Computed values

Formula	Space group	System	Functional	Remark	Net magnetic moment [μB/atom]	measured
FeCo2Si	Fm-3m, #225	(110) slab, 5.9 Å film	DFT (PBEsol)	-	1.19	-
CrO2 (chromium dioxide)	-	(001)-oriented slab, about 7 Å thick, with Se for the outermost O	WC	-	0.68	-
CoCu3	Pm-3m, #221	-	RPBE	-	0.33	-
Mn2S3O	Pmn21, #31	-	DFT (PBEsol)	not the ground state	0.94	-
Mn2Fe3	-	(001) film, about 13 Å thick ({310} on the underlying cubic axes), with Pd for the outermost Mn	DFT (PBEsol)	-	1.67	-
Fe2O3 (ferric oxide)	R-3c, #167	-	vdW-DF-C09	-	0.40	Fe2O3 (γ (maghemite)): saturation moment per atom 0.478 μB (0 K)
CoAs (cobalt arsenide)	Pnma, #62	(010) slab, 7.0 Å film	DFT (PBE)	-	0.08	-
CoZnTe2	R3m, #160	(11-20) slab, 6.2 Å film	DFT (PBEsol)	-	0.48	-
Ni3Ga	Pm-3m, #221	(111) slab, 4.1 Å film	WC	-	0.29	-
MoOS	F-43m, #216	(110) slab, 9.8 Å film	RPBE	doubtful: the cells may differ in a second way, such as a distortion that only some of them made, so their differences needn't come from the stated change	0.39	-
RuFeCl6	R3, #146	2D form, 2 layers	DFT (PBE)	doubtful	0.75	-
Fe (iron)	Fm-3m, #225	(001) slab, 7.3 Å film	WC	-	1.52	-
FePt	R-3m	-	DFT (PBEsol)	-	1.57	FePt (L1_0, P4/mmm): saturation moment per atom 1.7 μB (approximate value, magnetometry)
MgMn6AlGa2As3	P-6m2, #187	-	LAK	-	1.15	-
CdNiSe2	R3m, #160	(11-20) slab, 8.2 Å film	DFT (PBE)	-	0.07	-
VSnS2Se2	Pm, #6	2D form, 2 layers	PBE+D3(BJ)	-	0.13	-
La6TiVO12	P-62m, #189	-	DFT (PBEsol)	-	0.12	-
PdNi	R-3m, #166	(10-10) slab, 5.4 Å film	PW91	-	0.56	-
FeSi-type manganese monosilicide	-	(001) slab, 9.0 Å film	DFT (PBE)	-	0.77	-
Fe3Ni2	C2/m, #12	(100) slab, 17.4 Å film	DFT (PBEsol)	-	1.87	-
CrFeCoSi	F-43m, #216	(110) slab, 8.0 Å film	revPBE	doubtful	1.07	-
double perovskite strontium copper tungstate	-	-	DFT (PBEsol)	-	0.08	-
L12 Pt3Fe	-	(111) slab, 8.9 Å film	r2SCAN meta-GGA	not the ground state; doubtful	1.12	-
CoCu	P-6m2	(11-20) surface, 4.9 Å film	DFT (PBE)	-	0.84	-